Cd1 Se2 Zn1 (P3m1) was studied in r2SCAN, where its a equals 4.153 Å, its lattice constant c equals 6.884 Å, its density equals 5.422 g/cm³, its mean nearest-neighbor separation equals 2.506 Å and its shortest interatomic contact equals 2.450 Å.
Within PET-OMat-S (machine-learned potential), the (010) Al2 Ni3 Sb2 surface (Cm) (7.9 Å film) is found to have a surface energy of 1.11 J m-2.
Within PBEsol, neutral Pt on the Al site (PtAl) in Al1 P1 Pt5 (P4/mmm) (28-atom cell, from the pure elements) is found to have a formation enthalpy of 3.69 eV.
the (110) Al4 Ni3 surface (C2/m) (10.9 Å film) was studied in AM05, where its calculated VBM–CBM gap equals 0.00 eV.